Calculated properties

Formula & Space group & Method & Magnetic moment [μB/atom] \\
\hline
Tl$_2$AgGa$_3$Al$_4$S$_{12}$ & P1 & r²SCAN & 0.00 \\
Bi$_2$Se$_2$S & Pnma & r²SCAN & 0.00 \\
BiGeTe$_2$ & R$\bar{3}$m & r²SCAN+rVV10 & 0.00 \\
GaHfNbO$_6$ & P4$_2$nm & HSE06 & 0.00 \\
BAsO3 & Cc & r²SCAN & 0.00 \\
BaAs$_2$O$_6$ & P6$_3$/mcm & HSE06 & 0.00 \\
arsenolite (As4O6) & Fd-3m & HSE06+D3 & 0.00 \\
HfW$_3$ & Immm & r²SCAN & 0.00 \\